Computed values

* CmS2 (P21/m), +0.8% uniaxial strain along [001]: PBEsol highest zone-centre vibration of the computed cell 304.9 cm⁻¹, largest spin moment on one atom 6.544 μB, energy relative to the unstrained cell 0.491 meV/atom, uniaxial stress, positive in tension 1.082 GPa
* potassium silver gold sulfide (K₂AgAuS₂) (Ama2, No. 40): PET-OMat-S (machine-learned potential) highest zone-centre vibration of the computed cell 285.4 cm⁻¹, energy relative to the P-6m2 order with 0% unlike pairs 5.933 meV/atom
* silver zinc aluminum selenide (AgZnAlSe₃) (Cm, No. 8), Cm order with 57% unlike pairs: PBEsol highest zone-centre vibration of the computed cell 372.3 cm⁻¹, energy relative to the Cm order with 71% unlike pairs 10.32 meV/atom
* copper sulfide (Cu₄S) (P-42₁c, No. 114): SevenNet-l3i5 (machine-learned potential) (remark: doubtful) highest zone-centre vibration of the computed cell 261.8 cm⁻¹